Computed values

Mn9Te8 in P1 was studied in r²SCAN+rVV10, where its formation energy equals -0.4 eV per atom.

C12H8FeN4S2 in C2/c was studied in r²SCAN+rVV10, where its formation energy equals 0.0 eV per atom.

Within r²SCAN, Sr4AgAuN2 in Amm2 is found to have a formation energy of -0.6 eV per atom.

Na2HgZnBr6 in R32 was studied in r²SCAN+rVV10, where its formation energy equals -1.1 eV per atom.

Within r²SCAN+rVV10, BaScAs in P4/nmm is found to have a formation energy of -1.1 eV per atom.

Within r²SCAN, Mg2PdGa6 in C2/m is found to have a formation energy of -0.2 eV per atom.

Within r²SCAN, Y4RhIn in C2/c is found to have a formation energy of -0.5 eV per atom.

Within r²SCAN, Ba3Ag2In in P4/mmm is found to have a formation energy of -0.3 eV per atom.

Within r²SCAN, Y3Rh2Ir7 in R-3m is found to have a formation energy of -0.7 eV per atom.

Rb2NaTi3F12 in P21/m was studied in r²SCAN+U, where its formation energy equals -3.5 eV per atom.

La3Rh7B2 in I4/mmm was studied in r²SCAN, where its formation energy equals -0.7 eV per atom.

Sc2PdAl in Fm-3m was studied in r²SCAN, where its formation energy equals -0.6 eV per atom.

Within r²SCAN+rVV10, Rb4HgP2S8 in P-1 is found to have a formation energy of -1.0 eV per atom.

Within r²SCAN+rVV10, C11H11FN2OS in P-1 is found to have a formation energy of -0.2 eV per atom.

Within r²SCAN, MgMn3Pd4 in Fmmm is found to have a formation energy of -0.6 eV per atom.

SrMg4AgIn2 in R-3m was studied in r²SCAN, where its formation energy equals -0.2 eV per atom.

Within r²SCAN, MgRhPd2B in P4/mmm is found to have a formation energy of -0.5 eV per atom.

Within r²SCAN+U, Sr8Cr3RuO16 in I422 is found to have a formation energy of -2.7 eV per atom.

Rb2CrCl5·H2O in Pnma was studied in r²SCAN+U, where its formation energy equals -1.7 eV per atom.

TiWAs4 in Cm was studied in r²SCAN, where its formation energy equals -0.4 eV per atom.

Within r²SCAN, CaNbO3 in R-3c is found to have a formation energy of -3.0 eV per atom.

Ti7Ga3 in C2/m was studied in r²SCAN, where its formation energy equals -0.4 eV per atom.

Within r²SCAN, Dy3InS6 in Pnnm is found to have a formation energy of -2.0 eV per atom.

Ba2CeYO6 in P21/c was studied in r²SCAN, where its formation energy equals -3.2 eV per atom.

Within r²SCAN+rVV10, Tl3PbIn3Br8 in R-3m is found to have a formation energy of -0.8 eV per atom.

Within r²SCAN, KNaPtH6 in P312 is found to have a formation energy of -0.4 eV per atom.

SrScAu2Ga2 in P-3m1 was studied in r²SCAN, where its formation energy equals -0.8 eV per atom.

Y2MgRh4Si3 in P-4m2 was studied in r²SCAN, where its formation energy equals -1.0 eV per atom.

Within r²SCAN, Hf2Cr4Zn3C3 in C2/c is found to have a formation energy of -0.3 eV per atom.

Within r²SCAN+rVV10, Cr2TiO8 in C2/c is found to have a formation energy of -2.1 eV per atom.

Zn2WMoO6 in P21/c was studied in r²SCAN+U, where its formation energy equals -1.9 eV per atom.

Within r²SCAN+rVV10, La6Sn2NF in Fm-3m is found to have a formation energy of -1.4 eV per atom.